According to PBEsol on r²SCAN geometries, Co(Mo) in Mo3Al intermetallic in Pm-3n, #223 (element-rich limits at μ_i = μ_i(pure element) or where a vacancy formation energy reaches zero, other compounds neglected) (remark: not checked against measurements) has a Co impurity formation energy in the Mo-rich limit, referenced to bulk Co of 1.05 eV and a Co impurity formation energy in the Al-rich limit, referenced to bulk Co of 0.73 eV.